compound; space group; system; theory; lowest ω_opt(Γ) (< 0 if imaginary) [cm⁻¹]
In3Al2P3As2; R3m; at 6 GPa; GGA-PBEsol; 29.39
MgHgBeS3 (magnesium mercury beryllium sulfide); Imm2; -3% biaxial strain in the (001) plane; HSEsol+SOC; 37.18
Be3HgTe4 (beryllium mercury telluride); P-43m; -; WC; 50.27
Pb2HfTiO6 (lead hafnium titanium oxide); Imm2; -; HISS+SOC; 48.90